{"compound": "CoTiAs2O6", "space_group": "I-42d", "method": "HSE06 hybrid DFT", "highest magnetic moment on any atom [Bohr magnetons]": 2.57, "magnetization [T]": 0.00, "energy of the lowest non-ferromagnetic order relative to the ferromagnetic state [meV per magnetic atom]": -6}
{"compound": "NpOF2", "space_group": "P63/mmc, No. 194", "method": "r²SCAN+rVV10", "highest magnetic moment on any atom [Bohr magnetons]": 2.62, "magnetization [T]": 0.00, "energy of the lowest non-ferromagnetic order relative to the ferromagnetic state [meV per magnetic atom]": -15}
{"compound": "Eu2O2Se", "space_group": "P-3m1, No. 164", "method": "r2SCAN meta-GGA", "highest magnetic moment on any atom [Bohr magnetons]": 6.07, "magnetization [T]": 1.50, "abs(P(E_F)) [%]": 96, "energy of the lowest non-ferromagnetic order relative to the ferromagnetic state [meV per magnetic atom]": 11}
{"compound": "MnC2O4·2H2O", "space_group": "C2/c, No. 15", "method": "r²SCAN+U+rVV10", "highest magnetic moment on any atom [Bohr magnetons]": 4.28, "magnetization [T]": 0.00, "energy of the lowest non-ferromagnetic order relative to the ferromagnetic state [meV per magnetic atom]": -4}